DFT results

Tl3I2Br (Immm, orthorhombic) / r2SCAN+rVV10 / calculated smallest direct gap including spin–orbit coupling (SOC): 1.90 eV
RbKHfO3 (C2/c, monoclinic) / DFT (r2SCAN) / calculated smallest direct gap including spin–orbit coupling (SOC): 3.96 eV
Tl2Ac2HfS6 (C2/m, monoclinic) / r2SCAN+rVV10 / calculated smallest direct gap including spin–orbit coupling (SOC): 2.32 eV
potassium aurate (Pmmm, orthorhombic) / DFT (r2SCAN) / calculated smallest direct gap including spin–orbit coupling (SOC): 2.05 eV
K2Tl3Br5 (C2/m, monoclinic) / r2SCAN+rVV10 / calculated smallest direct gap including spin–orbit coupling (SOC): 2.65 eV
Rb2BaPbBr6 (P21/c) / r2SCAN+rVV10 / calculated smallest direct gap including spin–orbit coupling (SOC): 3.46 eV
Rb2NiPt2S4 (Fmmm) / r2SCAN+rVV10 / calculated smallest direct gap including spin–orbit coupling (SOC): 0.93 eV